Calculated properties

| Crystal | Space group | Case | Functional | Remark | Result |
|---|---|---|---|---|---|
| BeH2 | I-42d | - | HSE06 | - | computed band gap 5.85 eV |
| InGa₅Al₂N₈ | P4̄2m, tetragonal | neutral native indium interstitial, 32-atom simulation cell, with respect to the elemental phases | MACE-MPA-0 (machine-learned potential) | doubtful | energy of formation 6.91 eV |